SrPd [Cmcm] | r²SCAN | electrons per atom (filled shells, Pd 4d): 9.7 | band centre from the Fermi level (filled shells, Pd 4d): -2.35 eV
CaNi4Bi12 [Im-3] | r2SCAN+rVV10 | electrons per atom (filled shells, Ni 3d): 8.9 | band centre from the Fermi level (filled shells, Ni 3d): -2.10 eV | electrons per atom (filled shells, Bi 6s): 1.9 | band centre from the Fermi level (filled shells, Bi 6s): -11.10 eV | electrons per atom (filled shells, Bi 6p): 3.3 | band centre from the Fermi level (filled shells, Bi 6p): -3.05 eV
Zr3CoCu2 [Cmmm] | r²SCAN | electrons per atom (filled shells, Zr 4d): 3.2 | band centre from the Fermi level (filled shells, Zr 4d): -2.16 eV | electrons per atom (filled shells, Co 3d): 7.7 | band centre from the Fermi level (filled shells, Co 3d): -2.57 eV | electrons per atom (filled shells, Cu 3d): 9.6 | band centre from the Fermi level (filled shells, Cu 3d): -3.39 eV
In2SnBi [P4mm] | r2SCAN+rVV10 | electrons per atom (filled shells, Sn 5p): 2.2 | band centre from the Fermi level (filled shells, Sn 5p): -3.14 eV | electrons per atom (filled shells, Bi 6s): 1.9 | band centre from the Fermi level (filled shells, Bi 6s): -10.71 eV | electrons per atom (filled shells, Bi 6p): 3.0 | band centre from the Fermi level (filled shells, Bi 6p): -2.84 eV
V4GaAl [P4/mmm] | r²SCAN | electrons per atom (filled shells, V 3d): 4.0 | band centre from the Fermi level (filled shells, V 3d): -1.31 eV | electrons per atom (filled shells, Ga 4s): 1.2 | band centre from the Fermi level (filled shells, Ga 4s): -6.86 eV | electrons per atom (filled shells, Ga 4p): 2.5 | band centre from the Fermi level (filled shells, Ga 4p): -2.84 eV
C15H10Cl4N2O5 [P-1] | r2SCAN+rVV10 | electrons per atom (filled shells, N 2p): 3.7 | band centre from the valence band top (filled shells, N 2p): -6.09 eV | electrons per atom (filled shells, Cl 3p): 5.0 | band centre from the valence band top (filled shells, Cl 3p): -3.22 eV
C24H22Cl6N6O4Zn [C2] | r2SCAN+rVV10 | electrons per atom (filled shells, N 2p): 3.4 | band centre from the valence band top (filled shells, N 2p): -4.23 eV | electrons per atom (filled shells, H 1s): 0.7 | band centre from the valence band top (filled shells, H 1s): -5.42 eV | electrons per atom (filled shells, Cl 3p): 5.3 | band centre from the valence band top (filled shells, Cl 3p): -1.93 eV
NbNi4Al3 [R-3m] | r²SCAN | electrons per atom (filled shells, Nb 4d): 4.4 | band centre from the Fermi level (filled shells, Nb 4d): -3.16 eV | electrons per atom (filled shells, Ni 3d): 8.9 | band centre from the Fermi level (filled shells, Ni 3d): -2.41 eV | electrons per atom (filled shells, Al 3p): 2.4 | band centre from the Fermi level (filled shells, Al 3p): -4.18 eV
Hf2V2O8(SO4) [Cc] | r²SCAN | electrons per atom (filled shells, O 2p): 4.8 | band centre from the valence band top (filled shells, O 2p): -2.26 eV
Ti6VNi5 [P2/m] | r²SCAN | electrons per atom (filled shells, Ti 3d): 3.0 | band centre from the Fermi level (filled shells, Ti 3d): -2.05 eV | electrons per atom (filled shells, V 3d): 4.0 | band centre from the Fermi level (filled shells, V 3d): -1.72 eV | electrons per atom (filled shells, Ni 3d): 8.8 | band centre from the Fermi level (filled shells, Ni 3d): -2.53 eV
TiCoPdSn [F-43m] | r²SCAN | electrons per atom (filled shells, Sn 5s): 1.3 | band centre from the Fermi level (filled shells, Sn 5s): -9.12 eV | electrons per atom (filled shells, Sn 5p): 3.2 | band centre from the Fermi level (filled shells, Sn 5p): -4.30 eV
Zr2PdGa [Amm2] | r²SCAN | electrons per atom (filled shells, Zr 4d): 2.9 | band centre from the Fermi level (filled shells, Zr 4d): -1.92 eV | electrons per atom (filled shells, Pd 4d): 9.1 | band centre from the Fermi level (filled shells, Pd 4d): -3.92 eV | electrons per atom (filled shells, Ga 4s): 1.2 | band centre from the Fermi level (filled shells, Ga 4s): -6.72 eV
Nb3Fe8Sn [P3m1] | r²SCAN | electrons per atom (filled shells, Nb 4d): 4.4 | band centre from the Fermi level (filled shells, Nb 4d): -2.45 eV | electrons per atom (filled shells, Fe 3d): 6.7 | band centre from the Fermi level (filled shells, Fe 3d): -2.62 eV | electrons per atom (filled shells, Sn 5s): 1.4 | band centre from the Fermi level (filled shells, Sn 5s): -8.65 eV
Y4Se3S [Pm-3m] | r²SCAN | electrons per atom (filled shells, Y 4d): 2.2 | electrons per atom (filled shells, Se 4p): 4.6 | band centre from the Fermi level (filled shells, Se 4p): -5.40 eV | electrons per atom (filled shells, S 3p): 4.7 | band centre from the Fermi level (filled shells, S 3p): -5.38 eV
HfAgIn2 [P4/mmm] | r²SCAN | electrons per atom (filled shells, Hf 5d): 3.3 | band centre from the Fermi level (filled shells, Hf 5d): -2.00 eV | electrons per atom (filled shells, Ag 4d): 9.7 | band centre from the Fermi level (filled shells, Ag 4d): -5.17 eV | electrons per atom (filled shells, In 5s): 1.1 | band centre from the Fermi level (filled shells, In 5s): -6.11 eV
Ba3La3YSe8 [R-3m] | r2SCAN+rVV10 | electrons per atom (filled shells, Se 4p): 4.9 | band centre from the Fermi level (filled shells, Se 4p): -3.84 eV
Na2CeTiCl8 [P2/m] | r2SCAN+U+rVV10 | electrons per atom (filled shells, Ce 5d): 1.5 | electrons per atom (filled shells, Ce 4f): 1.2 | band centre from the valence band top (filled shells, Ce 4f): -0.35 eV | electrons per atom (filled shells, Ti 3d): 2.4 | band centre from the valence band top (filled shells, Ti 3d): -3.48 eV | electrons per atom (filled shells, Cl 3p): 5.5
TlBi(CO3)2 [C2/c] | r²SCAN | electrons per atom (filled shells, Tl 6s): 2.0 | band centre from the valence band top (filled shells, Tl 6s): -2.45 eV | electrons per atom (filled shells, Tl 6p): 0.4 | band centre from the valence band top (filled shells, Tl 6p): -3.31 eV | electrons per atom (filled shells, Bi 6s): 1.9 | band centre from the valence band top (filled shells, Bi 6s): -8.35 eV
Yb5Ni4Sn10 [P4/mbm] | r²SCAN | electrons per atom (filled shells, Sn 5s): 1.3 | band centre from the Fermi level (filled shells, Sn 5s): -7.54 eV | electrons per atom (filled shells, Sn 5p): 2.7 | band centre from the Fermi level (filled shells, Sn 5p): -2.93 eV
Ca2NiIr3Si4 [P-4m2] | r²SCAN | electrons per atom (filled shells, Ni 3d): 8.9 | band centre from the Fermi level (filled shells, Ni 3d): -2.37 eV | electrons per atom (filled shells, Ir 5d): 8.3 | band centre from the Fermi level (filled shells, Ir 5d): -3.56 eV | electrons per atom (filled shells, Si 3p): 3.0 | band centre from the Fermi level (filled shells, Si 3p): -4.20 eV
BaNiZn2 [Cmcm] | r²SCAN | electrons per atom (filled shells, Ba 5p): 6.0 | band centre from the Fermi level (filled shells, Ba 5p): -13.96 eV | electrons per atom (filled shells, Ni 3d): 9.2 | band centre from the Fermi level (filled shells, Ni 3d): -1.58 eV | electrons per atom (filled shells, Zn 3d): 10 | band centre from the Fermi level (filled shells, Zn 3d): -7.33 eV
Cu2InRuO6 [C2/c] | r2SCAN+U | electrons per atom (filled shells, Cu 3d): 9.2 | band centre from the valence band top (filled shells, Cu 3d): -3.78 eV | electrons per atom (filled shells, In 5s): 0.5 | band centre from the valence band top (filled shells, In 5s): -5.71 eV | electrons per atom (filled shells, In 5p): 0.7 | band centre from the valence band top (filled shells, In 5p): -4.40 eV
C14H18Cl4 [P21/c] | r2SCAN+rVV10 | electrons per atom (filled shells, C 2p): 3.1 | electrons per atom (filled shells, H 1s): 0.7 | band centre from the valence band top (filled shells, H 1s): -5.16 eV | electrons per atom (filled shells, Cl 3p): 5.2 | band centre from the valence band top (filled shells, Cl 3p): -2.33 eV
Y3MgAgAu2Cd2 [Amm2] | r²SCAN | electrons per atom (filled shells, Cd 4d): 9.9 | band centre from the Fermi level (filled shells, Cd 4d): -9.03 eV